{"formula": "orthorhombic GaAlPd₂Mg₆", "sg": "Pmm2", "case": "ε_[010] = +1%, uniaxial", "xc": "r²SCAN", "a [Å]": 4.509, "cell parameter along the b axis [Å]": 7.995, "c lattice constant [Å]": 5.314, "density [g/cm3]": 3.947, "mean nearest-neighbour distance [Å]": 2.605, "shortest Ga nearest-neighbour distance [Å]": 2.497}
{"formula": "Sr2MnO3", "sg": "C2/c", "case": "+1% biaxial strain in the (001) plane", "xc": "PET-OMat-S (machine-learned potential)", "remark": "not the ground state", "mean atomic volume [Å³ per atom]": 16.7}